- Sr3CaFe4O8 (strontium calcium iron oxide) (Pmmm): r2SCAN meta-GGA largest local magnetic moment (spin contribution) 3.580 Bohr magnetons
- Cd2SeTe (R3m): SevenNet-l3i5 (machine-learned potential) atomic volume 33.1 Å³/atom
- LaLuAl2O6 (P4/mmm): SevenNet-l3i5 (machine-learned potential) wavenumber of the lowest-lying optical phonon at the Brillouin zone centre (negative if imaginary) -198.5 cm⁻¹
- Ge3O8Si (C2), -1% uniaxial strain along [010]: DFT (PBEsol) effective mass of electrons 0.50 m_0
- Ba3ZrTi2O9 (P4mm): vdW-DF2 (remark: doubtful) directional harmonic mean hole mass ⟨1/m_h*⟩⁻¹ 1.299 m_0
- AuGaTe2 (gold gallium telluride) (R-3m): DFT (PBE) atomic volume 25.0 Å³/atom
- S7TeW4 (Cm), +1.6% uniaxial strain along [100]: GFN1-xTB (tight binding) directional harmonic mean hole mass ⟨1/m_h*⟩⁻¹ 0.632 m_0, E(ε) − E(0) 2.497 meV/atom, uniaxial tensile stress (negative in compression) 2.822 GPa
- GeSiN2O (Cm): DFT (PBEsol) computed band gap E_g 3.55 eV